{"formula": "K4ICl3", "sg": "Pm-3m", "xc": "MS2", "remark": "doubtful: it includes the strain energy of another functional's geometry", "mixing energy relative to KCl and KI in the Fm-3m structure [meV per atom]": 48.19}